Simulation summary

AlIn2GaO6 [R3] / PET-MAD-S 1.6 (machine-learned potential) / Voigt–Reuss–Hill shear modulus: 90.52 GPa / Young's modulus (Voigt–Reuss–Hill average): 236.3 GPa / elastic tensor component C11: 359.8 GPa / elastic tensor component C12: 170.1 GPa / elastic tensor component C13: 121.2 GPa / elastic tensor component C33: 294.1 GPa